Formula & Space group & Case & Method & Result \\
\hline
AlB2-type TiB2 & P6/mmm, #191 & Bi atom occupying a Ti lattice site (Bi_Ti), 1 in every 8 substituted & optB88-vdW & density of states within about 0.4 eV of the Fermi level 0.231 states/eV per atom \\
SrPdAs & P63/mmc, #194 & - & MACE-MPA-0 (machine-learned potential) & formation energy -1.0 eV/atom \\
SrPb2Se3 & C2/m, #12 & - & PBEsol & volume 29 Å³/atom \\
TaW4Mo & P21/m, #11 & neutral W-on-Mo antisite defect (W_Mo), 24-site supercell & r2SCAN+SOC & density of states within about 0.4 eV of the Fermi level 0.363 states/eV per atom \\